Calculated properties

MACE-MPA-0 (machine-learned potential) run on GeSb2SeTe3, Sn_Sb center (site 2 of 2) in a sheet, under +1% of biaxial strain in its plane, 1 in 8 finished: energy of substitution = -0.38 eV
DFT (PBE) run on tetragonal LuNi2B2C (lutetium nickel borocarbide) in #139, Ag_Ni center, 1 in 10 finished: DOS near EF (about ±0.4 eV) = 0.433 states/eV per atom
r2SCAN meta-GGA run on monoclinic B2CoNi in #11, (0 0 1)-oriented surface, 10.7 Å film finished: surface energy = 2.42 J/m2
DFT (PBEsol) run on triclinic ordered Sn0.25Ge0.25Si0.5O2 in #1 finished: ρ = 3.407 g/cm3, mean distance to the closest neighbouring atom = 1.694 angstrom, cell parameter along the b axis = 5.017 angstrom, lattice parameter c = 7.298 angstrom, average distance from Sn to its 4 nearest neighbors = 1.948 angstrom
PET-OMat-S (machine-learned potential) run on rhombohedral AlInO3 in #161, (11-20)-oriented surface, 10.3 Å film finished: surface energy = 1.18 J/m2
WC run on tetragonal Al2Ru in #139, (1 1 0)-oriented surface, 13.3 Å film finished: work function φ = 4.49 eV
SevenNet-l3i5 (machine-learned potential) run on ordered GeTe0.5S0.5Se, ultrathin sheet finished: E_mix (reference: GeSSe and GeTeSe sheets of the same type) = 4.107 meV per atom
PBE0 run on triclinic O14P4TiV in #1, neutral O_i center, 40-atom cell (remark: doubtful) finished: calculated largest Eg near the Fermi energy = 3.659 eV
PW91 run on orthorhombic Ta2O5 (tantala) in #65, (0 1 0)-oriented surface, 13.1 Å film finished: E_vac − E_CBM = 4.74 eV [measured: Ta2O5 (phase not stated): electron affinity 3.3 eV]
DFT (PBE) run on monoclinic Ge2Sb2Te5 (GST) in #8, neutral v_Te center (site 4 of 5), 36-atom cell, from the pure elements (remark: doubtful) finished: E_f = 1.31 eV
DFT (PBEsol) run on orthorhombic NiGe in Pnma, (001) surface, 5.8 Å film finished: DOS near EF (about ±0.2 eV) = 0.573 states/eV per atom
r2SCAN meta-GGA run on Pb3Sn in P63/mmc, (0001) surface, 11.3 Å film (remark: doubtful: it includes the strain energy of another functional's geometry) finished: surface energy = 0.25 J/m2
DFT (PBEsol) run on tetragonal As2BaOTi2 in #123, Mn_Ti center, 1 in 8 finished: energy of substitution = 2.12 eV
HSE06@PBE run on layered hexagonal aluminum nitride in #194, In_Al center, 1 in 16 finished: calculated largest Eg near the Fermi energy = 4.220 eV, calculated HOMO-LUMO gap = 4.220 eV [measured: undoped AlN (hexagonal): band gap 6.2 eV (300 K, direct)]
r²SCAN+D3(BJ) run on TiSnS2Se2 in P3m1, neutral Cu interstitial, 24-atom cell (remark: doubtful: the moment doesn't fit the electron count, so bands are partly filled on this k-mesh) finished: calculated largest Eg near the Fermi energy = 0.331 eV, calculated HOMO-LUMO gap = 0.000 eV
DFT (PBEsol) run on Cd3Th, film, in (0001) orientation,, about 10 Å thick finished: cell length a = 6.734 angstrom, mean distance to the closest neighbouring atom = 3.031 angstrom, thickness between the outermost atoms = 7.441 angstrom